| Formula | Space group | Case | Functional | Result |
|---|---|---|---|---|
| Sr2Mn2O5 | Pbam | (100)-oriented surface, terminated by a half-occupied layer of O over O and SrO | r²SCAN+U | surface energy 1.36 J/m² |
| AgCuAl2Te4 | I-42m | Al antisite on the Cu site (Al_Cu) | HSE06 | transition level above valence band (+2/0) 1.07 eV; transition level below conduction band (+2/0) 0.42 eV |
| α-quartz silica | - | Na-C pair (Na_i–C_O) | HSE06 | net spin moment (charge 0) 1 μB; net spin moment (charge -1) 0 μB |
| Sr3Sn5S12 | Ia-3d | - | r²SCAN+rVV10 | computed band gap with spin-orbit coupling 0.00 eV |